First-principles data

At the PBEsol level, NaTaO$_{3}$ with the perovskite structure (coherent (001) layer, biaxial misfit strain u$_{m}$ = 0%, Pnma phase, pseudo-cubic axes ordered a ≤ b) (remark: the same calculation in PBEsol on the r2SCAN+rVV10 structure missed its lab check) shows an optical permittivity along a of 5.27, an optical permittivity along b of 5.26 and an optical permittivity along c of 5.26.
According to PBEsol on r2SCAN+rVV10 geometries, perovskite SrTiO3 ((111) film clamped to the lattice of BaSnO3, space group Cc, pseudocubic axes a ≤ b ≤ c) (remark: this method missed its lab check) has an optical permittivity along a of 5.25, an optical permittivity along b of 5.36 and an optical permittivity along c of 5.37.
According to PBEsol on r2SCAN+rVV10 geometries, a (100) superlattice of rutile TiO2 and SiO2 (2 and 2 cation planes in turn, stress-free, space group Pmn21, the ideal rutile cell's axes) (remark: this method missed its lab check) has an optical permittivity along a of 5.06, an optical permittivity along b of 5.13 and an optical permittivity along c of 6.56.
At the PBEsol level, a perovskite cell of 8 SrTiO$_{3}$ units with 6 of its titanium atoms replaced by tin (space group P21, single quasi-random configuration, relaxed stress-free cell, referred to pseudocubic axes a ≤ b ≤ c) (remark: the same calculation in PBEsol on the r2SCAN+rVV10 structure missed its lab check) shows an optical permittivity along a of 4.70, an optical permittivity along b of 4.72 and an optical permittivity along c of 4.62.
According to LDA, an anatase cell of 16 TiO$_{2}$ units in which magnesium replaces 1 of the titanium atoms and fluorine replaces 2 of the oxygen atoms (most stable configuration found, fully relaxed cell, C2 symmetry, ideal anatase axes with a ≤ b) (remark: the same calculation in PBEsol on the r2SCAN+rVV10 structure missed its lab check) has an optical permittivity along a of 6.40, an optical permittivity along b of 6.40 and an optical permittivity along c of 5.76.
According to PBEsol, (P, N) co-doped rutile TiO$_{2}$ with 2 P replacing Ti and 2 N replacing O in 8 formula units (most stable of the configurations tested, unstressed C2 structure, axes as in ideal rutile with a ≤ b) (remark: the same calculation in PBEsol on the r2SCAN+rVV10 structure missed its lab check; the rutile cell is partly reconstructed) has an optical permittivity along a of 5.47, an optical permittivity along b of 5.47 and an optical permittivity along c of 7.08.
According to PBEsol, SrHfO$_{3}$ with the perovskite structure (P21/m film in (001) orientation, strained -1% along both in-plane directions, a ≤ b in the pseudocubic basis) (remark: the same calculation in PBEsol on the r2SCAN+rVV10 structure missed its lab check) has an optical permittivity along a of 4.44, an optical permittivity along b of 4.42 and an optical permittivity along c of 4.47.
At the PBEsol on r2SCAN+rVV10 geometries level, a rutile-type TiO$_{2}$–ZrO$_{2}$ superlattice with (001) interfaces (2/2 cation-plane sequence, zero-stress I$\bar{4}$ structure, ideal rutile axis convention, a ≤ b) (remark: this method missed its lab check) shows an optical permittivity along a of 5.97, an optical permittivity along b of 5.97 and an optical permittivity along c of 6.79.
According to PBEsol on r2SCAN+rVV10 geometries, RP-structured Ba$_{2}$HfO$_{4}$ (unstressed I4/mmm phase, ideal Ruddlesden-Popper setting with a ≤ b) (remark: this method missed its lab check) has an optical permittivity along a of 4.40, an optical permittivity along b of 4.40 and an optical permittivity along c of 4.52.
At the PBEsol on r2SCAN+rVV10 geometries level, a perovskite cell of 8 SrTiO$_{3}$ units with 2 of its strontium atoms replaced by calcium (single SQS, fully relaxed, space group Pmm2, pseudocubic a ≤ b ≤ c) (remark: this method missed its lab check) shows an optical permittivity along a of 6.25, an optical permittivity along b of 6.23 and an optical permittivity along c of 5.97.
According to LDA, a rutile TiO$_{2}$ supercell (8 formula units) containing 1 interstitial H plus 1 Ga substituting for Ti (most stable of the configurations tested, unstressed P1 structure, axes as in ideal rutile with a ≤ b) (remark: the same calculation in PBEsol on the r2SCAN+rVV10 structure missed its lab check) has an optical permittivity along a of 6.63, an optical permittivity along b of 6.71 and an optical permittivity along c of 7.70.
At the LDA level, rutile TiO$_{2}$ (pseudomorphic (101) film on IrO$_{2}$, P21/c phase, ideal rutile frame) (remark: the same calculation in PBEsol on the r2SCAN+rVV10 structure missed its lab check) shows an optical permittivity along a of 7.63, an optical permittivity along b of 7.36 and an optical permittivity along c of 8.83.
At the PBEsol level, KNbO$_{3}$ with the perovskite structure (monoclinic Cm film, (001) epitaxy, isotropic in-plane strain -1%, pseudocubic b ≥ a) (remark: the same calculation in PBEsol on the r2SCAN+rVV10 structure missed its lab check; functionals give different space groups) shows an optical permittivity along a of 5.88, an optical permittivity along b of 5.88 and an optical permittivity along c of 5.07.
At the LDA level, rutile TiO$_{2}$ ((101) film strained 50% of the way to the lattice of RuO2, space group P21/c, the ideal rutile cell's axes) (remark: the same calculation in PBEsol on the r2SCAN+rVV10 structure missed its lab check) shows an optical permittivity along a of 7.55, an optical permittivity along b of 7.43 and an optical permittivity along c of 8.83.
According to LDA, anatase TiO$_{2}$ co-doped with 1 Al and 1 P on Ti sites per 16 formula units (most stable configuration found, fully relaxed cell, P1 symmetry, ideal anatase axes with a ≤ b) (remark: the same calculation in PBEsol on the r2SCAN+rVV10 structure missed its lab check; one mode may be slightly unstable) has an optical permittivity along a of 6.50, an optical permittivity along b of 6.07 and an optical permittivity along c of 5.67.
At the PBEsol on r2SCAN+rVV10 geometries level, La-substituted anatase TiO$_{2}$ with 2 La on the Ti sublattice and 1 vacancy on the O sublattice per 12 f.u. (most stable configuration found, fully relaxed cell, P1 symmetry, ideal anatase axes with a ≤ b) (remark: this method missed its lab check; the anatase cell is partly reconstructed) shows an optical permittivity along a of 5.63, an optical permittivity along b of 5.74 and an optical permittivity along c of 5.40.
At the LDA level, rutile TiO$_{2}$ ((101) film at 0% biaxial strain, space group P42/mnm, the ideal rutile cell's axes) (remark: the same calculation in PBEsol on the r2SCAN+rVV10 structure missed its lab check) shows an optical permittivity along a of 7.44, an optical permittivity along b of 7.44 and an optical permittivity along c of 8.87.
According to LDA, CaZrO$_{3}$ with the perovskite structure (P$\bar{1}$ film in (110) orientation, strained 0% along both in-plane directions, a ≤ b in the pseudocubic basis) (remark: the same calculation in PBEsol on the r2SCAN+rVV10 structure missed its lab check) has an optical permittivity along a of 4.63, an optical permittivity along b of 4.71 and an optical permittivity along c of 4.71.
At the PBEsol level, Ruddlesden-Popper Sr2TiO4 with 2 Hf for Ti in 4 formula units (lowest arrangement found, stress-free, space group P21/c, the ideal Ruddlesden-Popper cell's axes a ≤ b) (remark: the same calculation in PBEsol on the r2SCAN+rVV10 structure missed its lab check) shows an optical permittivity along a of 4.54, an optical permittivity along b of 4.54 and an optical permittivity along c of 4.47.
According to PBEsol on r2SCAN+rVV10 geometries, rutile TiO$_{2}$ ((110) film strained 25% of the way to the lattice of WO2, space group Imma, the ideal rutile cell's axes a ≤ b) (remark: this method missed its lab check) has an optical permittivity along a of 7.08, an optical permittivity along b of 7.08 and an optical permittivity along c of 8.71.
At the PBEsol on r2SCAN+rVV10 geometries level, rutile TiO2 with 4 Al for Ti and 2 O vacancies in 8 formula units (lowest arrangement found, stress-free, space group P1, the ideal rutile cell's axes a ≤ b) (remark: this method missed its lab check; the rutile cell is probably only metastable) shows an optical permittivity along a of 4.76, an optical permittivity along b of 4.75 and an optical permittivity along c of 5.15.
At the PBEsol on r2SCAN+rVV10 geometries level, Sn-substituted anatase TiO$_{2}$ (1 Sn on Ti sites per 8 formula units) (film orientation: (101), biaxial strain: 0%, space group: P$\bar{4}$2m, axes: ideal anatase cell) (remark: this method missed its lab check) shows an optical permittivity along a of 6.40, an optical permittivity along b of 6.40 and an optical permittivity along c of 5.95.
According to LDA, rutile TiO2 with 1 Sr for Ti and 2 F for O in 16 formula units (lowest arrangement found, stress-free, space group P1, the ideal rutile cell's axes a ≤ b) (remark: the same calculation in PBEsol on the r2SCAN+rVV10 structure missed its lab check; the rutile cell can't hold a distortion that may lower it) has an optical permittivity along a of 6.64, an optical permittivity along b of 6.60 and an optical permittivity along c of 7.68.
According to LDA, a periodic (111) heterostructure of alternating B1-phase SrO and BaO layers (P$\bar{3}$m1 structure, 2/1 cation layers per period, no external stress, a ≤ b ≤ c in pseudocubic notation) (remark: the same calculation in PBEsol on the r2SCAN+rVV10 structure missed its lab check) has an optical permittivity along a of 4.06, an optical permittivity along b of 4.06 and an optical permittivity along c of 4.06.